Computed values

[r2SCAN meta-GGA] orthorhombic SrAu2SnS4 (space group No. 23), (100) slab, 9.7 Å thick: nearest-neighbor distance averaged over all atoms = 2.406 Å, separation of the film's two opposite outermost atomic planes = 10.29 Å, minimum interatomic distance = 2.270 Å